Computed values

tetragonal intermetallic Mo3Mn5 (P4/mmm, no. 123)
functional: PBEsol
formation energy per atom: 0.12 eV atom⁻¹

HgCd3S3Te (R3m)
functional: PBEsol
formation energy per atom: -0.45 eV atom⁻¹